gas-phase reaction Ru(CO)4(OH2) → Ru(CO)4 + H2O by PBE0-D3(BJ) => length of the Ru-O bond to the dissociating ligand before dissociation 2.241 Å, summed Wiberg-Mayer bond order to the departing ligand 0.21, relaxed force constant of the bond that breaks 97 N/m, Q_Bader(L), L = leaving ligand, reactant geometry 0.08 e, D_e (frozen fragment geometries) 102 kJ mol⁻¹